crystal  space group  case  functional  remark  ⁹¹Zr anisotropic hyperfine coupling constant b (A∥ = a + 2b) [MHz]
monoclinic ZrO2  P21/c  Si on Zr's site next to Y on Zr's site, charge 0, spin 1/2, about C1 symmetry, nucleus: Zr with 7 O at 2.05 to 2.22 Å, 2.19 Å from the atom with the most spin  PBEsol on HSE06 geometries  a lower, rearranged state exists; the isotropic part lacks core polarization  -0.95
ordered Hf0.5Zr0.5O2  Pc, no. 7  lanthanum–titanium complex (La_Hf–Ti_Hf), polar orthorhombic phase, Hf and Zr in alternate (001) planes, charge 0, spin 1/2, about C1 symmetry, nucleus: Zr with 7 O at 2.03 to 2.29 Å, 2.26 Å from the atom with the most spin  r2SCAN on HSE06 geometries  hardly checked against measurements for such a metal; a lower, rearranged state exists; the isotropic part lacks core polarization; in a test radical the isotropic part was over 25% off the all-electron value  -0.41